Calculated properties

amorphous oxide with a metal composition of In:Ga:Zn = 3:2:1, In atom (with a share of the trapped electrons; neighbours O at 2.11, 2.15 and 2.20 Å; nearest metal In at 2.80 Å; 2.22 Å from the defect) at an O vacancy holding one H (charge -1; as H on metal; the missing O was bonded to 2 In and 2 Ga; nearest metals Ga at 2.0 Å, In at 2.1 Å, In at 2.2 Å, Ga at 2.2 Å and In at 3.5 Å)
functional: r²SCAN
remark: not checked against measurements; a learned potential made the glass; metals trap two of the electrons, and in HSE06 such forms are almost never as stable as charge +1; without the cell's charged background, about 0.2 eV higher per unit of positive charge; with the core hole its sign may differ
initial-state chemical shift of the In 1s binding energy from its mean in the defect-free film: 0.18 eV
In 1s binding energy shift in the initial-state approximation, relative to the same atom without the defect: 0.21 eV

amorphous In-Ga-Zn oxide (In:Ga:Zn = 2:3:1), In atom (neighbours O at 2.06, 2.09, 2.17, 2.21, 2.22 and 2.31 Å; nearest metal Ga at 3.26 Å), defect-free, quenched sample 2
functional: r²SCAN
remark: not checked against measurements; a learned potential made the glass
initial-state chemical shift of the In 1s binding energy from its mean in the defect-free film: -0.69 eV

amorphous InGaZnO4 with a low mass density of 5.53 g cm⁻³, In atom (bonded to 5 O; to 6 O without the defect; 2.58 Å from the defect) at interstitial H (charge -1; as a hydroxyl; nearest metals Zn at 2.3 Å, In at 2.6 Å, Zn at 2.9 Å, In at 2.9 Å and Ga at 2.9 Å)
functional: r²SCAN
remark: not checked against measurements; a learned potential made the glass; metals trap two of the electrons, and in HSE06 such forms are almost never as stable as charge +1; without the cell's charged background, about 0.2 eV higher per unit of positive charge; with the core hole its sign may differ
initial-state chemical shift of the In 1s binding energy from its mean in the defect-free film: -0.43 eV
In 1s binding energy shift in the initial-state approximation, relative to the same atom without the defect: -0.56 eV

amorphous oxide with a metal composition of In:Ga:Zn = 1:2:1, In atom (bonded to 5 O; 3.77 Å from the defect) at an O vacancy holding one H (charge +1; as H on metal; the missing O was bonded to 1 Ga and 3 Zn; nearest metals Zn at 1.7 Å, Zn at 1.9 Å, Zn at 2.1 Å, Ga at 2.7 Å and In at 3.5 Å)
functional: r²SCAN
remark: not checked against measurements; a learned potential made the glass; without the cell's charged background, about 0.2 eV higher per unit of positive charge; with the core hole its sign may differ
initial-state chemical shift of the In 1s binding energy from its mean in the defect-free film: 0.04 eV
In 1s binding energy shift in the initial-state approximation, relative to the same atom without the defect: 0.25 eV

amorphous In-Ga-Zn oxide (In:Ga:Zn = 2:1:2), In atom (bonded to 5 O; to 6 O without the defect; 1.98 Å from the defect) at an O vacancy (charge 0; the missing O was bonded to 1 In, 1 Ga and 1 Zn; nearest metals Ga at 1.6 Å, Zn at 1.6 Å, In at 2.0 Å, In at 3.5 Å and Ga at 3.6 Å)
functional: r²SCAN
remark: not checked against measurements; a learned potential made the glass; with the core hole its sign may differ
initial-state chemical shift of the In 1s binding energy from its mean in the defect-free film: 0.07 eV
In 1s binding energy shift in the initial-state approximation, relative to the same atom without the defect: 0.56 eV

amorphous In-Ga oxide (In:Ga = 3:1), In atom (bonded to 5 O; 3.49 Å from the defect) at an O vacancy (charge 0; the missing O was bonded to 1 In and 2 Ga; nearest metals Ga at 1.6 Å, Ga at 1.9 Å, In at 2.0 Å, Ga at 3.2 Å and In at 3.2 Å)
functional: r²SCAN
remark: not checked against measurements; a learned potential made the glass; with the core hole its sign may differ
initial-state chemical shift of the In 1s binding energy from its mean in the defect-free film: -0.49 eV
In 1s binding energy shift in the initial-state approximation, relative to the same atom without the defect: -0.14 eV

amorphous oxide with a metal composition of In:Ga:Zn = 10:1:1, In atom (bonded to 6 O; 2.89 Å from the defect) at interstitial H (charge +1; as a hydroxyl; nearest metals In at 2.5 Å, In at 2.7 Å, Ga at 2.7 Å, In at 2.8 Å and In at 2.9 Å)
functional: r²SCAN
remark: not checked against measurements; a learned potential made the glass; includes a lasting rearrangement of the glass; without the cell's charged background, about 0.2 eV higher per unit of positive charge; with the core hole its sign may differ
initial-state chemical shift of the In 1s binding energy from its mean in the defect-free film: 0.04 eV
In 1s binding energy shift in the initial-state approximation, relative to the same atom without the defect: 0.34 eV

amorphous In-Ga-Zn oxide (In:Ga:Zn = 5:1:3), In atom (bonded to 6 O; 3.72 Å from the defect) at an O vacancy (charge 0; the missing O was bonded to 2 In, 1 Ga and 1 Zn; nearest metals In at 1.6 Å, In at 2.0 Å, Zn at 2.5 Å, Ga at 2.8 Å and Zn at 3.6 Å)
functional: r²SCAN
remark: not checked against measurements; a learned potential made the glass; with the core hole its sign may differ
initial-state chemical shift of the In 1s binding energy from its mean in the defect-free film: -0.29 eV
In 1s binding energy shift in the initial-state approximation, relative to the same atom without the defect: 0.12 eV

amorphous indium gallium oxide with an atomic In:Ga ratio of 2:1, In atom (bonded to 6 O; 3.73 Å from the defect) at interstitial H (charge -1; as a hydroxyl; nearest metals In at 2.4 Å, In at 2.6 Å, In at 2.7 Å, In at 2.8 Å and Ga at 3.1 Å)
functional: r²SCAN
remark: not checked against measurements; a learned potential made the glass; metals trap two of the electrons, and in HSE06 such forms are almost never as stable as charge +1; without the cell's charged background, about 0.2 eV higher per unit of positive charge; with the core hole its sign may differ
initial-state chemical shift of the In 1s binding energy from its mean in the defect-free film: 0.17 eV
In 1s binding energy shift in the initial-state approximation, relative to the same atom without the defect: 0.11 eV

amorphous oxide with a metal composition of In:Ga:Zn = 4:1:1, In atom (bonded to 5 O; to 6 O without the defect; 2.33 Å from the defect) at an O vacancy (charge +2; the missing O was bonded to 3 In and 1 Ga; nearest metals In at 2.2 Å, In at 2.3 Å, In at 2.4 Å, Ga at 2.4 Å and In at 3.1 Å)
functional: r²SCAN
remark: not checked against measurements; a learned potential made the glass; without the cell's charged background, about 0.2 eV higher per unit of positive charge; with the core hole its sign may differ
initial-state chemical shift of the In 1s binding energy from its mean in the defect-free film: 0.30 eV
In 1s binding energy shift in the initial-state approximation, relative to the same atom without the defect: 0.42 eV

amorphous oxide with a metal composition of In:Ga:Zn = 2:1:1, In atom (bonded to 4 O; 3.13 Å from the defect) at an O vacancy (charge +2; the missing O was bonded to 2 In and 1 Zn; nearest metals In at 2.2 Å, Zn at 2.4 Å, In at 2.4 Å, In at 3.1 Å and Zn at 3.2 Å)
functional: r²SCAN
remark: not checked against measurements; a learned potential made the glass; without the cell's charged background, about 0.2 eV higher per unit of positive charge; with the core hole its sign may differ
initial-state chemical shift of the In 1s binding energy from its mean in the defect-free film: 0.28 eV
In 1s binding energy shift in the initial-state approximation, relative to the same atom without the defect: -0.04 eV

amorphous indium gallium oxide with an atomic In:Ga ratio of 1:2, In atom (with a share of the trapped electrons; neighbours O at 2.21, 2.28, 2.32 and 2.48 Å; nearest metal Ga at 2.95 Å; 1.77 Å from the defect) at an O vacancy (charge 0; the missing O was bonded to 2 In and 2 Ga; nearest metals Ga at 1.8 Å, In at 1.8 Å, Ga at 2.2 Å, In at 2.8 Å and Ga at 3.5 Å)
functional: r²SCAN
remark: not checked against measurements; a learned potential made the glass; includes a lasting rearrangement of the glass; with the core hole its sign may differ
initial-state chemical shift of the In 1s binding energy from its mean in the defect-free film: 0.01 eV
In 1s binding energy shift in the initial-state approximation, relative to the same atom without the defect: -0.24 eV